{"formula": "F-modified Si(100) (13.5 F nm⁻² added to the bare p(2×2) buckled-dimer reconstruction)", "case": "one impact of a neutral 75 eV Ar atom, normal incidence, aimed at a point 0.1 Å from the middle of the widest gap between the top atoms, trajectory passing 1.44 Å from F 0.5 Å below the top and 0.89 Å from Si 3.5 Å below the top, slab at 0 K, at peak force on the projectile", "xc": "r2SCAN+rVV10 on r2SCAN geometries", "remark": "not checked against measurements; one trajectory, not a mean", "potential energy U, with U = 0 for the slab at rest and the projectile infinitely far away [eV]": 33.00}
{"formula": "Cl/Si0.5Ge0.5(100)-(2×1) at a coverage of 1 Cl per dimer atom", "case": "one impact of a neutral 50 eV Kr atom, impinging normally, impact parameters 0.53 Å (Cl, 2.0 Å above the top) and 1.22 Å (Ge, at the top), slab 0 K, at the peak-force instant for the projectile", "xc": "r2SCAN meta-GGA", "remark": "not checked against measurements; one trajectory, not a mean", "potential energy U, with U = 0 for the slab at rest and the projectile infinitely far away [eV]": 17.07}
{"formula": "monolayer of MoS2", "case": "one impact of a neutral 50 eV Ar atom, incident at 75° from the normal, on a line that passes 1.18 Å from S at the top and 0.63 Å from S at the top, slab at 0 K, at the moment of the greatest force on the projectile", "xc": "r2SCAN+rVV10 on r2SCAN geometries", "remark": "not checked against measurements; one trajectory, not a mean", "potential energy U, with U = 0 for the slab at rest and the projectile infinitely far away [eV]": 5.98}
{"formula": "NH2- and NH-terminated a-Si3N4 (rearranged structure)", "case": "one impact of a neutral 25 eV He atom, impacting along the normal, in-plane distances 1.12 Å from N (4.2 Å below the top) and 0.41 Å from Si (5.2 Å below the top), at 0 K, when the force on the projectile peaks", "xc": "r2SCAN meta-GGA", "remark": "not checked against measurements; the pseudopotentials make the closest collision's repulsion too low; one trajectory, not a mean; a learned potential made the glass", "potential energy U, with U = 0 for the slab at rest and the projectile infinitely far away [eV]": 13.87}
{"formula": "restructured form of amorphous SiO2 with F", "case": "one impact of a neutral 5 eV F atom, impacting along the normal, in-plane distances 0.56 Å from F (1.4 Å below the top) and 0.92 Å from Si (2.3 Å below the top), at 0 K, when the force on the projectile peaks", "xc": "r2SCAN meta-GGA", "remark": "not checked against measurements; one trajectory, not a mean; a learned potential made the glass", "potential energy U, with U = 0 for the slab at rest and the projectile infinitely far away [eV]": 2.27}